DFT results

Formula  Space group  System  Theory  Remark  Result
gaseous XeF  -  name: xenon monofluoride  ωB97X-D3(BJ)  -  net Hirshfeld charge on the Xe atom 0.21 e; net Hirshfeld charge on the F atom -0.21 e; Hirshfeld spin on Xe 0.33; Hirshfeld spin on F 0.68
amorphous In-Ga-Zn-O (In:Ga:Zn = 4:2:3)  -  O atom (bonded to 1 In, 1 Ga and 1 Zn; to 1 In, 2 Ga and 1 Zn without the defect; 2.94 Å from the defect) at an O vacancy (charge +2; the missing O was bonded to 1 In, 1 Ga and 2 Zn; nearest metals Zn at 2.1 Å, In at 2.5 Å, Ga at 2.6 Å, Zn at 2.7 Å and Zn at 3.5 Å)  r2SCAN  such values missed their lab check; a learned potential made the glass; includes a lasting rearrangement of the glass  NQCC C_Q for ¹⁷O 4.95 MHz; EFG asymmetry parameter η 0.43
clean (001) surface of germanium with 2×1 periodicity  -  reaction SiH3CH3(g) → SiH2CH3* + H* (dissociative adsorption; SiH2CH3 goes to the Ga atom and H to the Ge atom) at the two atoms of one dimer (bare Ge and bare Ga), lateral cell area of 2.56 nm²  RPBE//r2SCAN+rVV10  r2SCAN+rVV10 missed its lab check on barriers; one fragment hasn't reached its own site  surface reaction barrier from the adsorbed reactant, E_act 0.78 eV; relative energy of the transition state (zero = separated reactants) 0.92 eV; overall activation energy, largest rise from any state to a later one 0.92 eV
gas-phase reaction AlH2(CH2CHCH2) → AlH(CH2CHCH2) + H  -  -  a collision-limit estimate on PBE0-D3(BJ) with Lindemann falloff  not checked against measurements  lg(k_upper / s⁻¹) at 300 °C, 100 Pa of N2 -12.8
Sn-substitutional Mg in freestanding ML 1T-SnSe2  -  -  dielectric-dependent range-separated hybrid r2SCAN  such values missed their lab check  E(2+/0) - E_VBM 0.55 eV; E_CBM - E(2+/0) 1.81 eV; ε(+2/0) − E_vac -6.49 eV; E(0/2-) - E_VBM 1.72 eV; E_CBM - E(0/2-) 0.64 eV; ε(0/-2) − E_vac -5.33 eV
amorphous In-Ga-Zn-O (In:Ga:Zn = 3:1:1)  -  In atom (bonded to 6 O; to 7 O without the defect; 3.85 Å from the defect) at an O vacancy (charge +2; the missing O was bonded to 2 In and 1 Ga; nearest metals Ga at 1.9 Å, In at 2.2 Å, In at 2.2 Å, In at 3.4 Å and In at 3.8 Å)  r2SCAN  not checked against measurements; a learned potential made the glass; includes a lasting rearrangement of the glass; without the cell's charged background, about 0.2 eV higher per unit of positive charge; with the core hole its sign may differ  initial-state In 1s core-level binding energy shift relative to the In average in the defect-free film 0.46 eV; initial-state ΔBE(In 1s) vs. the same atom without the defect 0.10 eV
the transition state in the aqueous cleavage of the In-O bond of InF2(H2O)-OIn(OH)2(H2O) (a cluster model of In2O3) by acid hydrolysis with H3O⁺  -  3 further explicit waters, etchant at 1 mol/L, hydrolysis; at this point: In-O breaks  ωB97M-V/SMD//B3LYP-D4  -  Wiberg bond index (WBI) for the In-O bond to the departing group 0.06; IAO-derived charge of the indium center 1.69 e; IAO atomic charge on the departing O atom -0.89 e
amorphous In-Ga-Zn oxide (In:Ga:Zn = 1:3:2)  -  O atom (bonded to 2 Ga and 1 Zn at 1.86 to 1.93 Å), defect-free, quenched sample 5  r2SCAN  such values missed their lab check; a learned potential made the glass  NQCC C_Q for ¹⁷O 4.87 MHz; EFG asymmetry parameter η 0.53
Si(111) surface with each topmost Si atom capped by one OH  -  Cl atom (in Cl3Hf; bonded to Hf; one of 3 alike) of the adsorbed product of the step O-H* + HfCl4 → O-HfCl3* + HCl, areal coverage of 0.87 per square nanometer  r2SCAN ΔSCF on r2SCAN+rVV10 geometries  not checked against measurements; an idealized termination; the product may have lower forms  Cl 2p3/2 core-level shift (CLS) from the line of Cl bound to Hf in gas-phase HfCl4 -3.15 eV; ΔBE_initial(Cl 2p3/2) vs. Cl bonded to Hf in HfCl4(g) -1.92 eV; screening contribution to the Cl 2p3/2 binding energy shift with respect to Cl bound to Hf in gaseous HfCl4 -1.23 eV
cluster of 2 Al atoms on freestanding single-layer MoS2 with one S vacancy per 16 top-layer S sites  -  lowest-energy structure found, unreacted with the surface  HSE06+D3(BJ)//r2SCAN+rVV10  the same calculation in r2SCAN+rVV10 missed its lab check; each separated part has a vacancy of its own; the flat form isn't level  energy gain per atom on clustering of isolated adatoms (positive if clustering is favorable) 0.03 eV; energy to remove one atom from the cluster as an isolated adatom 0.06 eV
AlRh  Pm-3m  randomly distributed Rh_Al substitutional defects, concentration 24% on the aluminum sublattice, 11.8 per 100 sites overall  LDA on PBEsol geometries  a cell changed shape, which a film might not allow  DOS at EF 0.87 states/(eV atom)
Ir3Si5Y2  Ibam  relaxed using the r2SCAN functional, c the shortest axis and b the longest  HSE06 + Boltzmann transport with a constant mean free path  the same calculation in r2SCAN missed its lab check  low-field ordinary Hall constant at 295 K for a field applied along the a direction (positive if hole-like) 4.52 ×10⁻¹⁰ m³/C; weak-field ordinary Hall coefficient at 295 K with the magnetic field along the b axis -3.26 ×10⁻¹⁰ m³/C; normal Hall coefficient at 295 K in a weak magnetic field parallel to c (negative for n-type conduction) 5.80 ×10⁻¹⁰ m³/C; ordinary RH at 295 K (low-field limit, directional average, negative if electron-like) 2.35 ×10⁻¹⁰ m³/C
ordered Hf0.5Zr0.5O2  Pc  substitutional platinum impurity at the hafnium site, total magnetization (μB): 1 for q = -3, 0 for q = -4  HSE06  it has rearranged away from the named sites; one charge is never the lowest (negative U); one vibration describes it poorly; such barriers missed their lab check, and real ones can be far lower  classical electron trapping barrier from configuration-coordinate potential energy curves, defect charge -3 before capture 0.12 eV; nonradiative electron capture barrier in the Marcus approximation, charge state -3 before capture 0.02 eV
isolated system of one neutral beryllium atom and one neutral osmium atom  -  positive sign corresponds to δ+ on Os, lowest electronic state obtained  scalar-relativistic r2SCAN  -  electric dipole moment at an internuclear distance of 1.6 Å 0.75 D; electric dipole moment at an internuclear distance of 1.8 Å 1.30 D
a-HfO2 with a surface OH coverage of 6.7 per nm²  -  reaction O-H* + Hf(MeCp)2Me2 → O-Hf(MeCp)Me2* + MeCpH (Hf(MeCp)2Me2 = dimethylbis(methylcyclopentadienyl)hafnium) at a full inhibitor layer of butanethiol (bound by BuSH + OH* → C4H9S* + H2O; 3.3 per nm²), slab cell with a surface area of 1.19 nm²  ωB97M-V//r2SCAN+rVV10  not checked against measurements; a higher saddle may lie on the way; a surface atom is drawn up, over an unknown barrier; an unconfirmed saddle; one patch of a glass that a learned potential made  ΔETS (vs. separated reactants) 2.28 eV; ETS − EIS, with the adsorbed state as initial state (IS) 3.23 eV; TS energy on the inhibited surface relative to that on the uninhibited surface, each at its best site 2.18 eV
gaseous tin dichloride (SnCl2)  -  Cl atom (bonded to Sn; one of 2 alike), molecule in vacuo  PBEsol ΔSCF on r2SCAN+rVV10 geometries  -  Cl 2p3/2 binding energy (referenced to the vacuum level, calibrated to one measured line) 205.22 eV; Cl 2p3/2 core-level shift (CLS) from the line of Cl bound to H in gas-phase HCl -2.17 eV
clean Rh(111)  -  N atom (bonded to 2 C and Hf) of intact adsorbed Hf(NMe2)4, areal coverage of 1.01 per square nanometer  PBEsol ΔSCF on r2SCAN+rVV10 geometries  its lab check passed, but had no case like this; the hole is probably overscreened in this small cell; a charge-transfer final state, so the main line may lie higher  N 1s XPS peak position on a Fermi-referenced binding-energy scale calibrated with one measured line 398.05 eV
amorphous SiO2 on an amorphous InGaZnO4 substrate (structural model 2)  -  O atom (bonded to 2 Si at 1.59 to 1.63 Å with an angle of 132°; 4.6 Å into the amorphous SiO2 from the interface) in a stack  HSE06 ΔSCF  atoms' shifts narrowly missed their lab check; one small model of the interface; includes this model's interface dipole  O 1s core-level shift with respect to the mean binding energy in the a-InGaZnO4 interior 2.00 eV
gaseous (SiMe2OMe)2O  -  name: 1,3-dimethoxytetramethyldisiloxane  r2SCAN-D4//ωB97X-D3(BJ)  not checked against measurements  adiabatic ionisation potential (AIP) for forming the rearranged cation 8.31 eV
CSc2  P-3m1  -  rev-vdW-DF2  -  minimum C-C distance 3.305 Å; shortest C-Sc interatomic distance 2.270 Å; minimum Sc-Sc distance 3.114 Å
C  Fd-3m  tensile axis [100], superimposed isotropic tension held at 2 GPa, remaining stresses relaxed, with the hydrostatically expanded crystal as the stress and strain reference  r2SCAN  -  shortest C–C bond length at peak stress among bonds present in the unstrained crystal 1.79 Å; largest separation of initially neighboring carbon atoms at the highest stress reached 1.79 Å
aq. reaction forming SnF(OH)3 plus Sn(OH)4 from HF plus Sn(OH)3(OSn(OH)3)  -  solutes in molecular (undissociated) form, 1 M in pure water, implicit solvation only  LC-ωPBE-D3(BJ)/SMD//B3LYP-D4  checked against only a few measurements; the continuum hydrates HF too weakly  reaction Gibbs energy ΔrG at 25 °C -36.9 kJ/mol
the gas-phase dissociative ionization e⁻ + HfCl(OMe) → Hf(OMe) + Cl⁺ + 2 e⁻  -  -  B2GP-PLYP-D3(BJ)//ωB97X-D3(BJ)  not checked against measurements; the spin-orbit correction may lower a closed shell slightly too much  thermochemical threshold at 0 K 18.17 eV
a Si dangling bond (backed by three Si) near the interface of HfO2 on Si(001)  -  0.6 Å into the Si from interface 1, the upper (001) face of Si against HfO2, total charge 0, reaction: Si• + H2O → Si-OH + H  HSE06  one path at one site in one model; the released atom ends up bonded, not free; an end point may not be fully relaxed; not checked against measurements  ΔE = E_final − E_initial 0.35 eV